First-principles data

r2SCAN+rVV10 run on USbS in I4/mmm finished: formation energy from the elements = -1.26 eV atom⁻¹
PBEsol, harmonic run on CsLiAu2S2 in Cmme finished: minimum PBEsol ω_opt at Γ (< 0 if imaginary) = 27 1/cm, highest zone-centre vibrational frequency in PBEsol neglecting LO–TO splitting = 349 1/cm, PBEsol-calculated frequency of the lowest-lying cell-doubling phonon (negative for an unstable mode) = 13 1/cm, PBEsol minimum phonon frequency ω_min (negative if imaginary, otherwise set to 0) = 0 1/cm, maximum phonon frequency (PBEsol) = 361 1/cm, average phonon frequency (PBEsol) = 156 1/cm
r²SCAN run on BiCoO3 in Pcca finished: ρ_calc = 7.60 g cm⁻³, formation energy ΔE_cp relative to the most competing phases = 110 meV per atom, cohesive energy per atom = 4.30 eV atom⁻¹
r²SCAN run on Y3Tl in Pm-3m finished: bulk modulus K = 49 GPa